Calculated properties

Within HSE06, orthorhombic VCl₂ (space group Pmma, no. 51) is found to have a volume of 24.0 Å³/atom. Within a test of r2SCAN's magnetic order (no splitting calculated), double perovskite Ca₃OsO₆ is found to have a mean altermagnetic splitting in HSE06 of 0.000 eV. Within r²SCAN, cubic NaGeH₃ (space group P2₁3, no. 198) is found to have a volume of 16.8 Å³/atom. rhombohedral HfZrO₂S₂ (space group R3m, no. 160) was studied in r2SCAN+rVV10, where its volume equals 16.6 Å³/atom.